CsVSe2 [C2/c], (001) surface, 8.0 Å film | HSE06 hybrid DFT | ionization energy: 5.07 eV
AuCuGa$_{2}$O$_{4}$ (11$\bar{2}$0) [P$\bar{6}$m2], 7.5 Å thick film | r2SCAN+D4 | ionization energy: 4.67 eV
LiBaP (11$\bar{2}$0) [P$\bar{6}$m2], 17.5 Å thick film | r2SCAN meta-GGA | ionization energy: 2.79 eV
KNaHg2Br6 [R-3], (11-20) surface, 3.6 Å film | EV93 | ionization energy: 6.12 eV
BaCd2 [Imma], (110) surface, 4.4 Å film | HSE12 | ionization energy: 2.67 eV
Ga$_{3}$AlBAs$_{5}$ (010) [Cm], 3.9 Å thick film | mBEEF | ionization energy: 5.76 eV
LiCaCoH$_{6}$, (110)-oriented film, around 9 angstroms thick, outermost hydrogen swapped out for fluorine | vdW-DF2 | ionization energy: 5.68 eV
RbK2Cl3(010) surface [Immm, #71], 9.5 Å thin film | DFT (PBEsol) | ionization energy: 6.16 eV
Zn2HfO4 [Pbam], (010) surface, 9.6 Å film | HSE06 hybrid DFT | ionization energy: 6.91 eV
Rb$_{2}$PdBr$_{4}$Cl$_{2}$ (101) [I4/mmm], 5.9 Å thick film | DFT (PBEsol) | ionization energy: 6.14 eV
Fr$_{2}$HgF$_{2}$Cl$_{2}$ (100) [I4/mmm], 9.9 Å thick film | optPBE-vdW | ionization energy: 5.64 eV
Ba$_{2}$TlPCl$_{2}$ (11$\bar{2}$0) [P$\bar{6}$m2], 6.6 Å thick film | DFT (PBEsol) | ionization energy: 2.76 eV
ScBr$_{2}$I [C2/m], isolated sheet, layer number N = 1 | r2SCAN+D3(BJ) | ionization energy: 7.07 eV
lithium oxide, (311)-oriented film, with a thickness of about 14 Å | rVV10 | ionization energy: 4.39 eV
Tl$_{2}$Cu$_{2}$ZrS$_{4}$ (010) [C2/m], 3.7 Å thick film | r2SCAN meta-GGA | ionization energy: 5.26 eV
WZ aluminum arsenide (11$\bar{2}$0), 18.0 Å thick film | r2SCAN meta-GGA | ionization energy: 5.58 eV; vs lab value: AlAs (F-43m): ionisation energy = 6 eV